Computed values

Task: estimate the r2SCAN+D3(BJ) result for a neutral Sc-site vacancy (site 4 of 4) in scandium indium gallium nitride Sc4InGa3N8 (P3m1, #156) (48-atom cell, chemical potentials of the pure elements).
Answer: E_form 10.19 eV

Task: estimate the DFT (r2SCAN) result for the (110) face of ruthenium cobalt silicide RuCo4Si5 (P4/mmm, #123) (8.0 Å slab).
Answer: density of electronic states g(E) within roughly 0.2 eV on either side of the Fermi level 0.590 states/eV per atom

Task: estimate the DFT (r2SCAN) result for Al4 As1 N2 P1 (11-20) (P3m1, #156) (8.8 Å slab).
Answer: γ_surf 0.23 J m⁻²

Task: estimate the PET-OMAD-S (machine-learned potential) result for Ga5 N3 Se3 (Pmm2, #25).
Answer: volume per atom 16.0 Å3/atom

Task: estimate the DFT-PBEsol result for a Hf-on-Ti substitution in intermetallic Zr2TiGa2 (C2/m, #12) (on 1 of 7 sublattice sites).
Answer: density of electronic states g(E) within roughly 0.4 eV on either side of the Fermi level 0.941 states/eV per atom

Q: What does DFT-PBEsol give for intermetallic Fe2Ni7 (0001) (P-31m, #162) (6.0 Å slab)?
A: The γ_surf is 2.20 J m⁻².

Task: estimate the DFT-PBEsol result for Cu substituting for Fe (next to 3 Fe and 5 Si) in Fe2Si (P-3m1) (1 in 24).
Answer: substitution energy 1.23 eV

Q: What does DFT-PBEsol give for a Si-on-Ga substitution in intermetallic Fe2CoGa (P4/mmm, #123) (on 1 of 8 sublattice sites)?
A: The substitution energy is -0.67 eV.

Task: estimate the DFT (r2SCAN) result for a Cr-on-Fe substitution (site 1 of 4) in intermetallic Fe7Co (P4/mmm, #123) (on 1 of 28 sublattice sites) (remark: doubtful).
Answer: density of electronic states g(E) within roughly 0.4 eV on either side of the Fermi level 0.493 states/eV per atom, spin polarization near EF -29.24 %, total spin magnetic moment of the cell 72.88 μB and highest spin magnetic moment among all atomic sites 2.827 μB

Task: estimate the DFT (LDA) result for Al substituting for B in AgBC4N4 (P-43m) (1 in 4) (remark: doubtful: it includes the strain energy of another functional's geometry).
Answer: substitution energy 0.54 eV

Task: estimate the DFT (r2SCAN) result for rock-salt SrS (001) (Fm-3m, #225) (12.0 Å slab).
Answer: avg. NN distance rNN 2.988 Å, z_max − z_min of the slab's atomic positions 9.073 Å and minimum atomic pair distance r_min 2.964 Å

Q: What does hybrid DFT (HSE06) give for a Ge-on-P substitution (next to 6 Nb) in As3 Nb5 P5 Ta3 (P1, #1) (on 1 of 10 sublattice sites)?
A: The density of electronic states g(E) within roughly 0.4 eV on either side of the Fermi level is 0.187 states/eV per atom.

Task: estimate the DFT (r2SCAN) result for a neutral As-on-P antisite in In2Ga2PAs3 (Fmm2) (32-atom cell, from the pure elements).
Answer: E_form 0.04 eV

Q: What does DFT (r2SCAN) give for a neutral S-on-Sn antisite defect (next to 2 Se and 4 Te) in S1 Se1 Sn2 Te2 (C2/m, #12) (36-site supercell)?
A: The density of electronic states g(E) within roughly 0.4 eV on either side of the Fermi level is 0.209 states/eV per atom.

Task: estimate the WC result for the (100) surface of Y2CuTe (Cmcm) (8.1 Å film).
Answer: calculated E_gap 0.00 eV

Task: estimate the hybrid DFT (HSE06) result for the scandium gallium aluminum phosphide ScGa3Al2P6 (C222, #21).
Answer: volume per atom 21.4 Å3/atom